First-principles data

Q: What does r²SCAN give for LaAg5Ga2 (Immm)?
A: The reflectance (450 nm) is 56 %, the reflectance (550 nm) is 65 %, the reflectance (633 nm) is 71 % and the reflectance (650 nm) is 72 %.

Q: What does r²SCAN+rVV10 give for AsSb2SeSn4 (Fmm2)?
A: The states at the Fermi level per eV per atom of its element (Sn 5s) is 0.11, the states at the Fermi level per eV per atom of its element (Sn 5p) is 0.19, the states at the Fermi level per eV per atom of its element (Sb 5s) is 0.030, the states at the Fermi level per eV per atom of its element (Sb 5p) is 0.34, the states at the Fermi level per eV per atom of its element (As 4s) is 0.016 and the states at the Fermi level per eV per atom of its element (As 4p) is 0.25.

Task: estimate the r²SCAN result for ClO8PPr4 (Pmn2_1).
Answer: distance to the next valence band 0.00 eV

Q: What does r²SCAN+rVV10 give for Cl6InLi2Tl (R-3)?
A: The mean Bader charge (Li) is 0.91 e, the mean Bader charge (Tl) is 0.80 e, the mean Bader charge (In) is 1.75 e and the mean Bader charge (Cl) is -0.73 e.

Q: What does HSE06 give for BrSeTa (C2/m)?
A: The computed band gap with spin-orbit coupling is 0.00 eV.

Q: What does r²SCAN give for IrLi4O6Tc (C2)?
A: The nearest neighbours (Tc–O) is 1.98 Å, the nearest neighbours (Li–O) is 1.99 Å and the nearest neighbours (Ir–O) is 2.03 Å.

Q: What does r²SCAN give for HfS3Sc (P-6c2)?
A: The volume is 21.4 Å³/atom.

Q: What does r²SCAN give for CInNbTa (P-3m1)?
A: The electrons per atom (filled shells, Ta 5d) is 3.9, the band centre from the Fermi level (filled shells, Ta 5d) is -3.50 eV, the electrons per atom (filled shells, Nb 4d) is 4.1, the band centre from the Fermi level (filled shells, Nb 4d) is -3.18 eV, the electrons per atom (filled shells, In 5s) is 1.1 and the band centre from the Fermi level (filled shells, In 5s) is -6.24 eV.